Calculated properties

HSE06 ΔSCF on r2SCAN+rVV10 geometries predicts that a surface Ga atom (bonded to 3 As, and to C of the adsorbate; 0.2 Å below the adsorbate-free surface's top heavy atom) beside reacted GaMe3 (split into C2H6Ga (on As) and CH3 (on Ga)) on bare In<sub>0.5</sub>Ga<sub>0.5</sub>As (110) substrate (θ = 0.69 nm⁻²) (remark: its lab check passed, but had no case like this; the alloy is an ordered stand-in; other products may be lower) has a Ga 2p3/2 binding energy shift relative to the substrate peak of -0.43 eV.
r2SCAN ΔSCF on r2SCAN+rVV10 geometries gives a surface Ga atom (bonded to 3 N, and to F of the adsorbate; 0.1 Å above the adsorbate-free surface's top heavy atom) beside reacted NF3 (split into N2 (with N from the slab, on Ga) and 3 × F (on Ga)) on bare GaN(10-10) (coverage 1.01 per nm²) (remark: its lab check passed, but had no case like this; other products may be lower) a Ga 2p3/2 binding energy shift relative to the substrate peak of -0.25 eV, an initial-state contribution to the Ga 2p3/2 core-level shift relative to the substrate peak of -0.75 eV and a final-state relaxation term in BE(Ga 2p3/2) − BE(substrate Ga 2p3/2) of 0.50 eV.
PBEsol ΔSCF on r2SCAN+rVV10 geometries predicts that a surface Ga atom (bonded to 3 As, and to F of the adsorbate; 0.2 Å below the adsorbate-free surface's top heavy atom) beside reacted F2 (split into F (on As) and F (on Ga)) on bare GaAs(110) (coverage 0.74 per nm²) (remark: its lab check passed, but had no case like this; other products may be lower) has a Ga 2p3/2 binding energy shift relative to the substrate peak of -0.05 eV.
PBEsol ΔSCF on r2SCAN+rVV10 geometries predicts that a surface Ga atom (bonded to 5 O; 4.8 Å below the adsorbate-free surface's top heavy atom) beside the adsorbed product of the step O-H* + O-Ta(NMe2)4* → (O)2Ta(NMe2)3* + HNMe2 (earlier: Ta(NMe2)5 binds at O-H and loses NMe2 as HNMe2) on amorphous InGaZnO4 with 6.9 OH per nm² (coverage 0.86 per nm²) (remark: its lab check passed, but had no case like this; one small patch, and a learned potential made the glass; the surface is metastable, as it has a lower form; the product may have lower forms) has a Ga 2p3/2 binding energy shift relative to the substrate peak of 0.01 eV.